| formula | space group | method | result |
|---|---|---|---|
| LiPdF4 | P21/c | r2SCAN | maximum local spin magnetic moment μ_spin within a sphere 0.56 μB; energy of the most stable non-altermagnetic spin configuration with respect to the most stable altermagnetic one -0.4 meV per magnetic atom |
| hexagonal Ga₃Mo₂Hf₃ | P6₃/mcm | r2SCAN | interband contribution to ε_2 at 0.5 eV 47; interband contribution to ε_2 at 0.75 eV 31; interband contribution to ε_2 at 1 eV 28; interband contribution to ε_2 at 1.25 eV 31; interband contribution to ε_2 at 1.5 eV 33; interband contribution to ε_2 at 2 eV 24 |
| Ta5W | P4/mmm | r2SCAN | position of the reflectivity dip 550 nm; reflectivity at the dip 44 % |
| BiHgTeI | P3m1 | HSE06 | calculated smallest direct gap 1.58 eV; calculated band-gap energy (incl. SOC) 0.42 eV; calculated minimum direct band gap with spin-orbit coupling 0.42 eV |
| cubic Ni₃MgB | Pm3̄m | r2SCAN | real part of the dielectric function at 633 nm -8.2; imaginary part of the relative permittivity at 633 nm 16 |
| hexagonal perovskite Ir₂NiBa₃O₉ | - | HSE06 | calculated smallest direct gap 0.84 eV |
| cubic Zr₄As₃ | I4̄3d | r2SCAN | average QTAIM charge of Zr 1.31 e; average QTAIM charge of As -1.75 e |
| K2Co3S4 | Fmmm | r2SCAN | bandgap pressure coefficient α_P 12.2 meV/GPa; calculated volume deformation potential of the band gap a_V -0.32 eV; calculated dE_g^dir/d ln V -0.40 eV; d ln M/d ln V 0.02; bulk modulus under hydrostatic loading 26.2 GPa |
| monoclinic Sr₆SbAs₂I₃ | C2/m | r2SCAN+rVV10 | mean atoms-in-molecules (AIM) basin volume for Sr 21.4 Å^3; mean atoms-in-molecules (AIM) basin volume for Sb 55.8 Å^3; mean atoms-in-molecules (AIM) basin volume for As 47.4 Å^3; mean atoms-in-molecules (AIM) basin volume for I 54.0 Å^3 |
| monoclinic CaSr₃Ba₄ | C2/m | r2SCAN | shortest Sr–Ca distance 4.21 Å; shortest Sr–Sr distance 4.24 Å; shortest Ba–Sr distance 4.28 Å; shortest Ba–Ba distance 4.41 Å |
| monoclinic NbScCd₂O₆ | P2₁/c | r2SCAN | electron band mass 0.46 m₀ |
| triclinic KTe₂F₉ | P1̄ | HSE06 | calculated smallest direct gap 6.18 eV; calculated band-gap energy (incl. SOC) 6.06 eV; calculated minimum direct band gap with spin-orbit coupling 6.08 eV |
| Sc4RuPt3 | P4/mmm | r2SCAN | 400–700 nm absorption cross section per volume of a sphere in water in the small-particle limit 25 μm²/μm³; 700–1350 nm absorption cross section per volume of a sphere in water in the small-particle limit 5.2 μm²/μm³ |
| tetragonal Ga₂YSr | P4/mmm | r2SCAN | interband contribution to ε_2 at 0.5 eV 29; interband contribution to ε_2 at 0.75 eV 19; interband contribution to ε_2 at 1 eV 17; interband contribution to ε_2 at 1.25 eV 28; interband contribution to ε_2 at 1.5 eV 23; interband contribution to ε_2 at 2 eV 24 |
| PdS2 | Pnnm | r2SCAN | 400–700 nm absorption cross section per volume of a sphere in water in the small-particle limit 24 μm²/μm³; 700–1350 nm absorption cross section per volume of a sphere in water in the small-particle limit 12 μm²/μm³ |
| orthorhombic CrTi₈Ge₂ | Immm | r2SCAN | 3d-projected electron count per Ti site in the occupied bands 3.0; normalized first moment of the occupied Ti 3d projected density of states about E_F -1.46 eV; 3d-projected electron count per Cr site in the occupied bands 5.3; normalized first moment of the occupied Cr 3d projected density of states about E_F -1.62 eV; 4s-projected electron count per Ge site in the occupied bands 1.4; normalized first moment of the occupied Ge 4s projected density of states about E_F -9.39 eV |
| monoclinic C₆H₅N₅ | Cc | r2SCAN+rVV10 | stiffness matrix element C11 17.2 GPa; stiffness matrix element C12 12.2 GPa; stiffness matrix element C13 13.4 GPa; stiffness matrix element C22 54.5 GPa; stiffness matrix element C23 36.8 GPa; stiffness matrix element C33 47.4 GPa |
| monoclinic PuLiRb₂Br₆ | P2₁/c | HSE06 | calculated electronic band gap 3.45 eV |
| orthorhombic Ag₃SbCl₈ | C222 | r2SCAN+rVV10 | shortest Sb–Cl distance 2.37 Å; shortest Ag–Cl distance 2.45 Å |
| cubic Cr₂WV | F4̄3m | r2SCAN | mean atoms-in-molecules (AIM) basin volume for V 10.5 Å^3; mean atoms-in-molecules (AIM) basin volume for W 19.1 Å^3; mean atoms-in-molecules (AIM) basin volume for Cr 12.0 Å^3 |
| Ba3GeCl2 | Immm | HSE06 | calculated electronic band gap 0.00 eV |
| SrP2 | P21/c | r2SCAN | electron band mass 0.56 m₀ |
| monoclinic ScCaBO₄ | P2₁/m | r2SCAN | average QTAIM charge of Ca 1.62 e; average QTAIM charge of Sc 2.08 e; average QTAIM charge of B 2.41 e; average QTAIM charge of O -1.53 e |
| monoclinic Ga₂CaCl₈ | C2/m | r2SCAN+rVV10 | stiffness matrix element C46 -1.1 GPa |